DFT (r2SCAN) run on monoclinic ZnGaInO4 [No. 10], pair made of magnesium substituting for zinc and an oxygen vacancy, ordered cation arrangement, at the O site with 3 In and 1 Zn nearest neighbours, mean distance 2.12 Å, net magnetization 1 μB in charge state +1 and 0 μB in charge state 0, metastable structure in charge state 0 (remark: one charge is never the lowest (negative U); the pair isn't bound at some charges; such barriers missed their lab check, and real ones can be far lower) finished: classical capture barrier from the configuration-coordinate curves (electron capture at charge +1) = 0.10 eV, Marcus capture barrier (electron capture at charge +1) = 0.10 eV, classical capture barrier from the configuration-coordinate curves (hole capture at charge 0) = 0.17 eV, Marcus capture barrier (hole capture at charge 0) = 0.23 eV
LAK on r2SCAN geometries run on amorphous In-Ga-Zn oxide (In:Ga:Zn = 2:1:1), O atom (bonded to 1 In and 3 Zn; 2.99 Å from the defect) at an O vacancy holding one H (charge -1; as H on metal; the missing O was bonded to 1 In, 1 Ga and 1 Zn; nearest metals Zn at 1.9 Å, In at 2.2 Å, Ga at 2.4 Å, Ga at 3.0 Å and Ga at 3.4 Å) (remark: such values missed their lab check; a learned potential made the glass; metals trap two of the electrons, and in HSE06 such forms are almost never as stable as charge +1; includes a lasting rearrangement of the glass) finished: quadrupole coupling C_Q of ¹⁷O = -2.36 MHz
r2SCAN on HSE06 geometries run on zinc-blende GaAs [F-43m], vacancy of Ga, charge 0, spin 3/2, about C3v symmetry, nucleus: As with 3 Ga at 2.45 to 2.46 Å, 3.85 Å from the atom with the most spin, mean of 3 alike finished: net spin on the atom (in its Voronoi cell) = 0.363 electrons
rev-vdW-DF2//r2SCAN+rVV10 run on WF6 on fluorinated m-HfO2(001) (7.6 bridging F/nm²), intact molecule, surface coverage 0.95 nm^-2 (remark: not checked against measurements; one of several forms of this termination; the surface is metastable, as it has a lower form) finished: adsorption energy (negative if bound) = -0.94 eV